4H-SiC (P63mc), B on C's site next to Ga on Si's site, in its lowest form at each charge by HSE06 (remark: not checked against measurements) -> relaxation volume in charge state -1 with the Fermi level at the valence band maximum 9.1 Å³, defect relaxation volume in charge state -1 at EF = E_CBM 8.7 Å³, dΔE_f/dε for (001) in-plane biaxial strain (positive in tension), q = -1, εF = 0 at the VBM -176 meV/%, strain derivative of the defect formation energy for uniaxial stress along [100] (tensile strain positive), charge state -1, EF at the VBM, minimum over defect orientations -114 meV/%, formation energy change per unit tensile strain under [100] uniaxial stress, highest value over orientations, q = -1, EF at the valence band maximum -47 meV/%